Computed values

r²SCAN+rVV10 run on As2Te3O11 (P-1, no. 2), (01-1) surface plane, Te3O8-terminated, with 3 O beneath, from the bulk band edges finished: IP = 6.85 eV
hybrid DFT (HSE06) run on La3NbO7 (Cmcm, no. 63), (110) surface plane, terminated by half a layer of O, with O beneath, from the bulk band edges finished: IP = 6.36 eV